crystal  method  DOS within ~0.4 eV of EF [states/eV per atom]
Nb (columbium)  PBEsol  1.420